Simulation summary

When AuSn4(010) [Ccce] deposited on CdS(10-10) [P6_3mc] is calculated with r2SCAN+rVV10 with HSE06 band edges (remark: this method failed a lab check: a barrier's change between two metals on one substrate), the Schottky barrier height for electrons is 0.183 eV and the Schottky barrier height for holes is 2.01 eV. We ran r2SCAN with HSE06 band edges on Sc5Si3 on Si(001) and found that its Schottky barrier height for electrons is 0.170 eV and its Schottky barrier height for holes is 0.949 eV. When Hf2Si(101) [I4/mcm] deposited on AlN(11-20) [P6_3mc], fit 2 is calculated with r2SCAN+rVV10 with HSE06 band edges (remark: this method failed a lab check: a barrier's change between two metals on one substrate), the Schottky barrier height for electrons is 2.39 eV and the Schottky barrier height for holes is 3.25 eV. When Fm-3m Ir(111) on I-42m NiSi3P4(102) is calculated with r2SCAN+rVV10 with HSE06 band edges (remark: this method failed a lab check: a barrier's change between two metals on one substrate), the Schottky barrier height for electrons is 0.399 eV and the Schottky barrier height for holes is 0.514 eV. We ran r2SCAN+rVV10 with HSE06 band edges on Co2FeAl(110) [Fm-3m] deposited on Ba3As2O8(01-12) [R-3m] (remark: this method failed a lab check: a barrier's change between two metals on one substrate) and found that its Schottky barrier height for electrons is 1.88 eV and its Schottky barrier height for holes is 4.39 eV. When TiAl(001) [P4/mmm] deposited on In2O3(110) [Ia-3] is calculated with r2SCAN+rVV10 with HSE06 band edges (remark: this method failed a lab check: a barrier's change between two metals on one substrate), the Schottky barrier height for electrons is -0.526 eV and the Schottky barrier height for holes is 3.13 eV. When Ru on InP(110) is calculated with r2SCAN with HSE06 band edges (remark: this method failed a lab check: a barrier's change between two contacts on one III–V crystal; this method failed a lab check: a barrier's change between two nitrides or other such compounds on Si or Ge), the Schottky barrier height for electrons is 0.0588 eV and the Schottky barrier height for holes is 1.28 eV. When Ru on InP is measured, the Schottky barrier for holes is 0.85 eV (in hydrogen). We ran r2SCAN+rVV10 with HSE06 band edges on a film of Ta(110) on tetragonal zirconia-type ZrO2(001) and found that its Schottky barrier height for electrons is 1.09 eV.